Q: What does MACE-MPA-0 (machine-learned potential) give for CuAu-ordered Ga2AsSb (remark: without LO-TO splitting)?
A: The highest zone-center phonon frequency is 226 cm-1.

Q: What does MACE-MPA-0 (machine-learned potential) give for Hf2YLiO6 (P4/mmm, #123)?
A: The bulk modulus is 167 GPa.

Task: estimate the SevenNet-0 (machine-learned potential) result for SnSi3 (R3m) (+1.5% biaxial strain in the (0001) plane).
Answer: volume 24 Å³/atom

Q: What does MACE-MPA-0 (machine-learned potential) give for Cr3VB3C (Amm2, #38) ((001) in-plane biaxial strain of +1.6%, no out-of-plane cell relaxation)?
A: The energy relative to the unstrained cell is 9.977 meV/atom and the mean in-plane stress, positive in tension is 11.77 GPa.